Formula & Symmetry & System & Method & Remark & Result \\
\hline
Co$_{2}$PtAl$_{3}$(110) slab & P4/mmm, No. 123 & d$_{slab}$ = 7.9 Å & HSE06 & - & density of states within about 0.2 eV of the Fermi energy 0.316 states/eV per atom; spin polarisation near the Fermi level -0.91 %; largest on-site spin moment 1.669 μB \\
RhAu$_{2}$Zn$_{3}$ & P4/mmm, No. 123 & - & PET-OMat-S (machine-learned potential) & - & atomic volume 15.4 A^3/atom \\
MnCu$_{4}$ZnAl$_{2}$ & P4/mmm, No. 123 & Hg$_{\mathrm{Al}}$ center (next to 8 Cu and 4 Mn), 1 in every 8 substituted & optPBE-vdW & - & density of states within about 0.4 eV of the Fermi energy 0.390 states/eV per atom; spin polarisation near the Fermi level -24.28 %; total magnetization of the cell 12.87 μB; largest on-site spin moment 3.205 μB \\
HNiOCl(11-20) slab & P6$_{3}$mc, No. 186 & d$_{slab}$ = 5.0 Å & HSE06 & - & ionization potential (IP) 7.62 eV \\
BaTeS3 & Pnma & Sr substituting for Ba, 25% Sr & r2SCAN+D4 & - & calculated largest energy gap near the Fermi level 2.058 eV; calculated occupied-unoccupied gap 2.058 eV \\
rock-salt SnTe & Fm-3m & Co substituting for Sn, 1 in 16 & r2SCAN & - & total magnetization of the cell 3 μB; largest on-site spin moment 2.379 μB \\
ordered Sn$_{0.25}$Ge$_{0.75}$(100) slab & P2/m, No. 10 & 6.8 Å layer with hydrogen surface passivation & HSE06 & doubtful: this k-mesh is coarse for a metal & ionization potential (IP) 4.76 eV \\
Nb$_{2}$Ni$_{9}$Cu & P4/mmm, No. 123 & W$_{\mathrm{Nb}}$ center, 1 in every 8 substituted & PET-MAD-S 1.6 (machine-learned potential) & - & substitution energy E$_{sub}$ 0.97 eV \\
Zr3Cr2N5 & C2/m & neutral Zr vacancy (site 2 of 2), 30-atom cell & SOGGA & - & density of states within about 0.4 eV of the Fermi energy 0.263 states/eV per atom; spin polarisation near the Fermi level -7.62 %; total magnetization of the cell 14.27 μB; largest on-site spin moment 2.433 μB \\
LaPdZnGa$_{2}$(100) slab & I-4m2, No. 119 & d$_{slab}$ = 6.5 Å & r2SCAN+SOC & doubtful: it includes the strain energy of another functional's geometry & specific surface energy 1.23 J m-2 \\
Pd$_{5}$Au$_{2}$Te & C2/m, No. 12 & Cu$_{\mathrm{Pd}}$ center (next to 8 Pd and 4 Te), 1 in every 20 substituted & SOGGA & - & substitution energy E$_{sub}$ -0.01 eV \\
ferric oxide (Fe$_{2}$O$_{3}$) & R-3c, No. 167 & P$_{\mathrm{O}}$ center, 1 in every 24 substituted & PBEsol & doubtful & substitution energy E$_{sub}$ 4.15 eV \\